parascandolaite (KMgF3) by LDA -> average electron effective mass 0.51 m₀
beta-KBiS2 by GGA-PBE -> average electron effective mass 0.25 m₀
InBN2 (space group P-4m2, no. 115) by mBJ -> average electron effective mass 0.25 m₀
zinc-blende InP (space group F-43m), -1.5% biaxial strain in the (001) plane by GLLB-SC -> average electron effective mass 0.09 m₀ [lab value: unstrained InP (cubic, F-43m): electron mass 0.08 m_e]